Calculated properties

We ran r2SCAN on the (001) face of Al$_{2}$Cr$_{3}$Mn (space group P4mm) (remark: on the Cr side of (001), next to Cr and Mn) and found that its r2SCAN final-state (FS) energy of H$_{2}$ split into neighbouring adsorbates is -0.68 eV.
We ran r²SCAN+rVV10 on Sb3AsS6 (space group R3m) and found that its V/N is 23 Å³ per atom.